DFT results

r²SCAN+rVV10 gives a free-standing (001) film of 6 cation layers cut from monoclinic (P21/c) HfO2 (2×1 cell, bare, doped with 2 Sc for Hf and 1 O vacancy per 53 Å² cell, dopants in the middle layers) (remark: not checked against measurements) a Sc solution energy with bixbyite Sc<sub>2</sub>O<sub>3</sub> as source and monoclinic HfO<sub>2</sub> as sink of 0.811 eV per Sc and an absolute change on doping in the vacuum-level difference between the two faces of 0.48 eV. PBEsol on r²SCAN+rVV10 geometries predicts that a free-standing (100) film of 6 cation layers cut from polar orthorhombic (Pca21) ZrO2 (polar axis c, 1×2 cell, bare, doped with 2 Sc for Zr and 1 O vacancy per 51 Å² cell, dopants in the outermost cation layer) (remark: not checked against measurements; the doped film is only metastable) has a Sc solution energy with bixbyite Sc<sub>2</sub>O<sub>3</sub> as source and monoclinic ZrO<sub>2</sub> as sink of -0.040 eV per Sc and an E<sub>vac</sub> offset change vs. undoped film (dopant-side face − far face) of -0.28 eV. r²SCAN on r²SCAN+rVV10 geometries gives an unsupported (100) nanosheet comprising 6 cationic layers of orthorhombic Pca21-Hf<sub>0.5</sub>Zr<sub>0.5</sub>O<sub>2</sub> (polar axis c, alternating Hf and Zr cation planes, 1×2 surface supercell, unpassivated, 2 Sc_Hf + 1 V_O per 51 Å² cell, dopants in the middle layers) (remark: not checked against measurements; the doped film is only metastable; includes a rearrangement of a face) a Sc solution energy with bixbyite Sc<sub>2</sub>O<sub>3</sub> as source and monoclinic HfO<sub>2</sub> as sink of 0.585 eV per Sc.